Computed values

Q: What does PBEsol ΔSCF on r2SCAN+rVV10 geometries give for a C atom (bonded to H and 2 N) of intact adsorbed imidazole on am-SiO2 with a surface F concentration of 4.1 at./nm² (θ = 0.69 nm⁻²) (remark: its lab check passed, but had no case like this; one small patch, and a learned potential made the glass; the surface is metastable, as it has a lower form)?
A: The BE(C 1s) relative to E_vac of the surface prior to adsorption (single-line experimental calibration) is 293.26 eV.

Q: What does r2SCAN ΔSCF on r2SCAN+rVV10 geometries give for a C atom (bonded to H, N and C, and to Mo of the surface; one of 2 alike) of intact adsorbed imidazole on adsorbate-free Mo(110) (θ = 0.89 nm⁻²) (remark: its lab check passed, but had no case like this)?
A: The C 1s BE (vs. E_F, one-point calibration to experiment) is 284.67 eV.

Task: estimate the r2SCAN ΔSCF on r2SCAN+rVV10 geometries result for a C atom (in CF; bonded to F, and to 2 Si and Ni of the surface) of reacted CF2 (split into CF (on Ni and Si) and F (on Si)) on clean NiSi(010) slab (Miller indices referred to the Pnma cell with b shortest) (θ = 0.89 nm⁻²) (remark: its lab check passed, but had no case like this; the thin slab distorts; the surface is metastable, as it has a lower form; other products may be lower).
Answer: C 1s BE (vs. E_F, one-point calibration to experiment) 284.29 eV

Task: estimate the HSE06 ΔSCF on r2SCAN+rVV10 geometries result for a C atom (bonded to 3 H and C; one of 2 alike) of intact adsorbed AlMe2(OiPr) on a-InGaZnO4 with OH coverage of 6.9 nm⁻² (θ = 0.86 nm⁻²) (remark: its lab check passed, but had no case like this; one small patch, and a learned potential made the glass; the surface is metastable, as it has a lower form; a bond of the surface opens).
Answer: BE(C 1s) relative to E_vac of the surface prior to adsorption (single-line experimental calibration) 289.47 eV

Q: What does RPBE ΔSCF on r2SCAN+rVV10 geometries give for a C atom (bonded to 3 H and C; one of 2 alike) of intact adsorbed acetylacetone (enol) on clean (100)-oriented TiN surface (θ = 0.86 nm⁻²) (remark: its lab check passed, but had no case like this; the hole is probably overscreened in this small cell)?
A: The C 1s BE (vs. E_F, one-point calibration to experiment) is 285.29 eV.

Task: estimate the r2SCAN ΔSCF on r2SCAN+rVV10 geometries result for a C atom (in C6H16NSi; bonded to H, 2 C and N; one of 2 alike) of reacted SiH3(NiPr2) (split into C6H16NSi (on Al and O) and H (on Al)) on bare α-Al2O3(0001) (coverage 0.73 per nm²) (remark: its lab check passed, but had no case like this; other products may be lower).
Answer: BE(C 1s) relative to E_vac of the surface prior to adsorption (single-line experimental calibration) 291.33 eV

Task: estimate the PBEsol ΔSCF on r2SCAN+rVV10 geometries result for a C atom (in C5H13AlO; bonded to 3 H and Al; one of 2 alike) of reacted AlMe2(OiPr) (turned into C5H13AlFO (with F from the slab, on Si)) on Si(100)-(2×1), with one F on each dimer atom (coverage 0.85 per nm²) (remark: its lab check passed, but had no case like this; other products may be lower).
Answer: BE(C 1s) relative to E_vac of the surface prior to adsorption (single-line experimental calibration) 288.91 eV

Task: estimate the RPBE ΔSCF on r2SCAN+rVV10 geometries result for a C atom (in CH3O3S; bonded to 3 H and S) of reacted MeSO3H (split into CH3O3S (on Ru) and H (on O)) on Ru(0001) with a quarter monolayer of atomic oxygen adsorbed at hcp hollows in a (2×2) arrangement (θ = 0.99 nm⁻²) (remark: its lab check passed, but had no case like this; other products may be lower; the hole is probably overscreened in this small cell).
Answer: C 1s BE (vs. E_F, one-point calibration to experiment) 286.41 eV